First-principles data

- chalcopyrite magnesium silicon nitride, (001) in-plane biaxial strain of -2.4%: PBEsol electron effective mass m* 0.40 m₀
- rhombohedral boron nitride, [1$\bar{1}$00]–[11$\bar{2}$0] shear strain: +4.5%: HSE06 electron effective mass m* 0.47 m₀
- WSnO4 (space group Pnna), +4.5% shear strain between [001] and [100]: r²SCAN+rVV10 electron effective mass m* 1.03 m₀
- C$_3$H$_5$N$_9$ (space group P$\bar{1}$), (001) in-plane biaxial strain of -2%: HISS electron effective mass m* 1.93 m₀
- barium bismuth oxide BaBi$_2$O$_6$ (space group C2/c): r2SCAN electron effective mass m* 0.46 m₀
- Ba1 S3 Si1 (space group C2/m), same cell size and shape as BaSiSe$_3$: PBEsol+D3(BJ) electron effective mass m* 0.73 m₀
- Pb2Cd2SnS5 (space group I4mm): r2SCAN (remark: doubtful) electron effective mass m* 0.30 m₀
- Mg2SnBeSe4 (space group C2/m): r2SCAN electron effective mass m* 0.38 m₀
- ordered Rb$_{0.5}$Li$_{0.5}$HBrCl (space group C2), uniaxial strain ε = +1.2% along [010]: LDA electron effective mass m* 0.39 m₀
- lithium cadmium tin sulfide Li$_2$CdSnS$_4$ (space group I$\bar{4}$2m): LDA electron effective mass m* 0.23 m₀
- bismuth gallium oxide BiGaO$_3$ (space group P4mm): vdW-DF electron effective mass m* 0.37 m₀
- Hf2 S5 Se1 Zr1 (space group P3m1): r²SCAN+D3(BJ) electron effective mass m* 0.71 m₀
- Ag2 Bi2 O4 Se2 Zr1 (space group I4/mmm), (001) in-plane biaxial strain of +1.5%, no out-of-plane cell relaxation: PBEsol electron effective mass m* 0.20 m₀
- ordered Cd$_{0.2}$Mg$_{0.8}$S$_{0.4}$Se$_{0.6}$ (space group Imm2): HSE06 electron effective mass m* 0.23 m₀
- 15R-zinc(II) sulfide (space group R3m), uniaxial strain ε = -1.5% along [0001]: vdW-DF-C09 electron effective mass m* 0.16 m₀ [lab value: unstrained ZnS (phase not stated): electron mass 0.28 m_e (300 K)]
- Bi1 N2 P1 Sr6 (space group Fm$\bar{3}$m): r2SCAN electron effective mass m* 0.26 m₀